GdDyO$_{4}$H$_{2}$ in Pm, No. 6 | r2SCAN | E$_{form}$: -2.84 eV atom⁻¹
HfCuNaSeS$_{2}$ in Cmcm, No. 63 | r2SCAN | E$_{form}$: -1.33 eV atom⁻¹
Sr2MgFeO6 in Fm-3m | r2SCAN+U | E$_{form}$: -2.33 eV atom⁻¹
Ga$_{9}$Ir$_{2}$Sc$_{3}$ in Immm, No. 71 | r2SCAN | E$_{form}$: -0.62 eV atom⁻¹